Calculated properties

formula	symmetry	case	functional	remark	activation energy for W-vacancy-mediated diffusion at equilibrium under W-rich conditions, referenced to the most stable site [eV]	equilibrium activation energy Q for diffusion via W vacancies in the C-rich limit, measured from its lowest-energy site [eV]
WC	P6̄m2	Sn solute, rich limits set by the pure elements or spontaneous vacancies, ignoring other compounds	RPBE on r2SCAN geometries	the same calculation in r2SCAN missed its lab check	9.24	8.83